Calculated properties

* BOYS (R-3, No. 148), Cl at an interstitial site (Cl(i)): r2SCAN meta-GGA change of the cell's net moment with one Cl atom added 1 μB
* LaBa2O3 (Immm, No. 71), Cl at an interstitial site (Cl(i)): r2SCAN meta-GGA change of the cell's net moment with one Cl atom added 0.00 μB
* SnPd7P2 (I4/mmm, No. 139), Cl at an interstitial site (Cl(i)): r2SCAN meta-GGA change of the cell's net moment with one Cl atom added 0.00 μB
* Gd2SrO4 (Pnma, No. 62), Cl at an interstitial site (Cl(i)): r2SCAN meta-GGA change of the cell's net moment with one Cl atom added 1 μB
* AlNb3C (Cmcm, No. 63), Cl at an interstitial site (Cl(i)): r2SCAN meta-GGA change of the cell's net moment with one Cl atom added 0.00 μB
* Hf3GeN (Cmcm), interstitial Cl: r2SCAN meta-GGA change of the cell's net moment with one Cl atom added 0.00 μB
* Nb6Sr7O21 (R-3, No. 148), Cl at an interstitial site (Cl(i)): r2SCAN meta-GGA change of the cell's net moment with one Cl atom added 0.00 μB